Calculated properties

formula, system, functional, remark, initial-state O 1s binding-energy shift (relative to its element's mean in the defect-free film) [eV], initial-state O 1s binding-energy shift (relative to the same atom without the defect) [eV]
amorphous InGaZnO4 generated with a cooling rate of 270 K/ps, "O atom (bonded to 1 In, 1 Ga and 2 Zn; 3.22 Å from the defect) at interstitial H (charge -1; as H on metal; nearest metals Zn at 1.7 Å, Zn at 1.7 Å, Zn at 2.4 Å, Zn at 2.5 Å and Zn at 3.0 Å)", r2SCAN, "not checked against measurements; a learned potential made the glass; usually not the lowest form at this charge; without the cell's charged background, about 0.2 eV higher per unit of positive charge; with the core hole its sign may differ", 0.32, -0.04